When a sheet of NbMoSe4 (C2/m) (2 layers) is calculated with HSE06+D3(BJ), the D(E) averaged from about 0.2 eV below to about 0.2 eV above EF is 0.387 states/eV per atom. When the (10-10) surface of Pd6Ge2As (P-62m) (17.8 Å film) is calculated with HSE06, the D(E) averaged from about 0.2 eV below to about 0.2 eV above EF is 0.176 states/eV per atom. We ran HSE06 on IrPt2 (P-3m1) and found that its D(E) averaged from about 0.2 eV below to about 0.2 eV above EF is 1.090 states/eV per atom and its mean Fermi velocity ⟨vF⟩ is 4.838 10⁵ m/s. We ran r2SCAN on the (001) surface of NbCoSi (P4/nmm) (thickness t = 6.2 Å) and found that its D(E) averaged from about 0.2 eV below to about 0.2 eV above EF is 0.605 states/eV per atom. We ran HSE12s on the (001) surface of Pt2Pd5 (C2/m) (thickness t = 18.2 Å) and found that its D(E) averaged from about 0.2 eV below to about 0.2 eV above EF is 1.114 states/eV per atom. When the (11-20) surface of La2CoSi (R3m) (thickness t = 4.0 Å) is calculated with HISS, the D(E) averaged from about 0.2 eV below to about 0.2 eV above EF is 0.585 states/eV per atom. We ran PBEsol on the (110) surface of PdAgZn2 (Fm-3m) (thickness t = 10.8 Å) and found that its D(E) averaged from about 0.2 eV below to about 0.2 eV above EF is 0.345 states/eV per atom. We ran r2SCAN on the (110) surface of Sc5FeZn4 (P4/mmm) (6.8 Å film) and found that its D(E) averaged from about 0.2 eV below to about 0.2 eV above EF is 0.854 states/eV per atom and its highest spin magnetic moment among all atomic sites is 2.720 Bohr magnetons. We ran HSE06 on the (100) surface of LaPdSn2 (Cmcm) (6.7 Å film) and found that its D(E) averaged from about 0.2 eV below to about 0.2 eV above EF is 0.626 states/eV per atom. When the (110) surface of TiTa4Mn5 (P4/mmm) (thickness t = 4.3 Å) is calculated with r2SCAN (remark: doubtful), the D(E) averaged from about 0.2 eV below to about 0.2 eV above EF is 0.953 states/eV per atom, the spin polarisation in the vicinity of the Fermi level is -35.62 % and the highest spin magnetic moment among all atomic sites is 2.952 Bohr magnetons. We ran r2SCAN on TiIrCoAl (P4mm) and found that its D(E) averaged from about 0.2 eV below to about 0.2 eV above EF is 0.557 states/eV per atom and its mean Fermi velocity ⟨vF⟩ is 2.531 10⁵ m/s. When the (001) surface of Al12Si (Im-3) (3.8 Å film) is calculated with r2SCAN (remark: doubtful), the D(E) averaged from about 0.2 eV below to about 0.2 eV above EF is 0.620 states/eV per atom. When the (100) surface of La2Pd2In (P4/mbm) (11.7 Å film) is calculated with HSE06, the D(E) averaged from about 0.2 eV below to about 0.2 eV above EF is 0.531 states/eV per atom. We ran PBEsol on LaY2Cu (P4/mmm) and found that its D(E) averaged from about 0.2 eV below to about 0.2 eV above EF is 1.371 states/eV per atom, its mean Fermi velocity ⟨vF⟩ is 2.790 10⁵ m/s, its arithmetic mean of the Voigt and Reuss shear moduli is 24.39 GPa, its modulus of elasticity (Hill average) is 62.23 GPa, its elastic constant C11 is 84.01 GPa and its elastic constant C12 is 30.78 GPa. We ran PBEsol on the (010) surface of Sc5S6 (C2/m) (16.3 Å film) and found that its D(E) averaged from about 0.2 eV below to about 0.2 eV above EF is 0.442 states/eV per atom. When the (101) surface of BaPt4Al4 (I4/m) (thickness t = 8.2 Å) is calculated with r2SCAN (remark: doubtful), the D(E) averaged from about 0.2 eV below to about 0.2 eV above EF is 0.395 states/eV per atom.